Computed values

At the DFT (PBEsol) level, ZnMg3Se4 (space group Amm2, orthorhombic) (+2% biaxial strain in the (010) plane) shows a volume per atom of 26.8 Å³/atom. According to SevenNet-0 (machine-learned potential), ZnAgPO4 (space group I-4, tetragonal) (+1.6% biaxial strain in the (001) plane) has an E_strain of 1.295 meV atom⁻¹ and a direction-averaged in-plane stress σ_ip (positive for tension) of 0.890 GPa.